{"compound": "ZnTiO3", "space_group": "Imma", "method": "PBEsol+U", "hole mass (harmonic mean over directions) [m_e]": 1.130}
{"compound": "In2AlGaSe2Te2", "system": "two-dimensional (2D) nanosheet", "method": "HSE06+D3(BJ)", "remark": "doubtful", "electron affinity [eV]": 4.11}
{"compound": "Cu3ZnV8O16", "space_group": "C2", "method": "PBE+U", "largest spin moment on one atom [μB]": 1.850}
{"compound": "Al2NP", "space_group": "P3m1", "system": "under biaxial strain of -1% in the (0001) plane", "method": "PBEsol", "strain normal to the (0001) plane [%]": 0.755}
{"compound": "beta-cristobalite SiO2", "space_group": "I-42d", "system": "at 2.5 GPa", "method": "PBE", "lowest optical phonon at the zone centre (negative if imaginary) [cm⁻¹]": 162.6, "mean electronic relative permittivity": 2.308, "experiment": "SiO2 (phase not stated) at ambient pressure: electronic permittivity = 2.3 (square of refractive index)"}
{"compound": "BaFeCoAs2", "space_group": "I-4m2", "system": "+2% biaxial strain in the (001) plane", "method": "PBE", "density of states within about 0.2 eV of the Fermi level [states/eV per atom]": 0.633, "energy relative to the unstrained cell [meV/atom]": 6.825, "mean in-plane stress, positive in tension [GPa]": 2.665}
{"compound": "Cd2ZnTe3", "space_group": "P3m1", "system": "-3.6% biaxial strain in the (0001) plane", "method": "PBE", "strain normal to the (0001) plane [%]": 2.605}
{"compound": "CrBr2", "space_group": "C2/m", "method": "PBEsol0", "remark": "not the ground state", "largest spin moment on one atom [μB]": 3.808}
{"compound": "HfNb2N3", "space_group": "P-3m1", "system": "at the lattice parameters of HfZr2N3", "method": "LAK", "computed band gap [eV]": 0.00}
{"compound": "BaCaTa2O6", "space_group": "I-42m", "method": "PBE", "density [g/cm³]": 7.803, "mean distance to the nearest neighbour [Å]": 2.185, "lattice constant a [Å]": 5.753, "lattice constant c [Å]": 8.169, "mean distance from the Ba site to its 12 nearest neighbours [Å]": 2.884}
{"compound": "Co2Cu", "space_group": "P-3m1", "system": "under biaxial strain of -1% in the (0001) plane", "method": "MACE-MPA-0 (machine-learned potential)", "energy relative to the unstrained cell [meV/atom]": 3.000, "mean in-plane stress, positive in tension [GPa]": -4.367}
{"compound": "In3GaSe4", "space_group": "I-42m", "system": "uniaxially strained by +0.75% along [001]", "method": "PET-OMAD-S (machine-learned potential)", "volume [Å³ per atom]": 25.6}
{"compound": "WMo3O8", "space_group": "R-3", "method": "PBEsol", "formation energy [eV per atom]": -1.75}
{"compound": "K2TeOF4", "space_group": "Cmcm", "method": "PBEsol", "formation energy [eV per atom]": -2.32}
{"compound": "NbW3S7Se", "space_group": "Pm", "system": "under biaxial strain of -1% in the (001) plane", "method": "GFN1-xTB (tight binding)", "volume [Å³ per atom]": 16.7}
{"compound": "FeRhGe", "space_group": "P-62m", "method": "SevenNet-l3i5 (machine-learned potential)", "volume [Å³ per atom]": 14.5}
{"compound": "SnPbSi", "space_group": "P3m1", "method": "PBE", "density of states within about 0.4 eV of the Fermi level [states/eV per atom]": 0.445}
{"compound": "HfTe2", "system": "two-dimensional (2D) nanosheet", "method": "PBE", "density of states within about 0.2 eV of the Fermi level [states/eV per atom]": 0.243, "mean in-plane Young's modulus of the sheet [N/m]": 44.02}
{"compound": "GeSi8C", "space_group": "Imm2", "method": "PBE", "lowest optical phonon at the zone centre (negative if imaginary) [cm⁻¹]": 75.44}
{"compound": "Tl2Li2SnS4", "space_group": "Ibam", "method": "PBEsol", "mean electron effective mass [electron masses]": 0.47}
{"compound": "4H-GaSe", "method": "PBE+D3(BJ)", "energy relative to the P-6m2 structure [meV/atom]": 0.33}
{"compound": "ZrWPBr", "space_group": "Pmm2", "method": "r2SCAN", "density of states within about 0.2 eV of the Fermi level [states/eV per atom]": 0.300, "mean Fermi velocity [10⁵ m/s]": 5.149}
{"compound": "Pb2SnTiO6", "space_group": "P4mm", "method": "HSE06", "computed smallest direct gap [eV]": 3.342}
{"compound": "HfSnO4", "space_group": "Cmmm", "method": "WC", "volume [Å³ per atom]": 12.5}